{"compound": "tetragonal scandium tin niobium oxide (ScSnNbO₆)", "space_group": "No. 102", "method": "HSE06", "optical dielectric constant": 4.47, "real part of the refractive index": 2.11, "birefringence Δn": 0.120, "electronic zero-frequency reflectivity R(0)": 0.128, "electronic polarisability [Å³ per formula unit]": 13.8}
{"compound": "tetragonal silver indium gallium telluride (Ag₂InGaTe₄)", "space_group": "No. 121", "system": "p-type transport", "method": "HSE06 + SOC", "(S²σ/τ)_max at room temperature [×10¹⁰ W/(m K² s)]": 4.8, "(S²σ/τ)_max at T = 600 K [×10¹⁰ W/(m K² s)]": 18, "(S²σ/τ)_max at T = 900 K [×10¹⁰ W/(m K² s)]": 37}
{"compound": "monoclinic YScO₂Se", "space_group": "No. 11", "method": "r²SCAN", "optical dielectric constant": 5.28, "ε_ion": 11.9, "real part of the refractive index": 2.30, "birefringence Δn": 0.162, "electronic zero-frequency reflectivity R(0)": 0.155, "electronic polarisability [Å³ per formula unit]": 12.1}
{"compound": "green phase BaDy₂CuO₅", "system": "at a temperature of 600 K", "method": "r²SCAN", "κ_L along a in a single 100 nm grain [W/(m·K)]": 1.9, "single-grain lattice thermal conductivity κ_l (b axis, 100 nm grain) [W/(m·K)]": 2.2, "κ_L along c in a single 100 nm grain [W/(m·K)]": 1.6}